First-principles data

With SevenNet-l3i5 (machine-learned potential), we obtain for NaLi$_{2}$CuO$_{2}$ [I4mm, #107] (+3% (001) biaxial strain, out-of-plane dimension fixed) an energy relative to the unstrained cell of 8.101 meV/atom and a mean in-plane stress, positive in tension of 3.336 GPa.
With GGA-PBEsol, we obtain for pyrite-type copper disulfide (-2% axial strain in the [111] direction) a density of states within about 0.4 eV of the Fermi level of 0.503 states/eV per atom, an energy relative to the unstrained cell of 2.548 meV/atom and a uniaxial stress, positive in tension of -2.490 GPa.
Calculations on Ba3B2As4 [P212121] (at 6 GPa) with r²SCAN yield a theoretical band gap of 1.23 eV.
Calculations on LiHgFeF$_{6}$ [P$\bar{3}$1c, #163] with r²SCAN yield a largest spin moment on one atom of 4.270 μB.